[transition-state theory on r2SCAN+rVV10 (no better than guessing on published processes)] clean TiN(100) vs. amorphous Si3N4 (4.3 NH2/nm², 4.3 NH/nm²), initial uptake of bis(ethylcyclopentadienyl)ruthenium after the inhibitor methanethiol (100 Pa; a layer with a one-molecule gap in each cell wherever it stays), precursor at 10 Pa (remark: this method missed its lab check on sticking probabilities; first steps on ideal surfaces, not a film's selectivity; one patch of a glass that a learned potential made; the slab has a lower form; this approach missed its lab check on selectivity; uptake on Si3N4 is rough; uptake on TiN(100) is rough): log₁₀ of the uptake-rate ratio of TiN(100) to Si3N4 at 150 °C = -3.3, log₁₀ of the uptake-rate ratio of TiN(100) to Si3N4 at 250 °C = -2.6, log₁₀ of the uptake-rate ratio of TiN(100) to Si3N4 at 350 °C = -2.1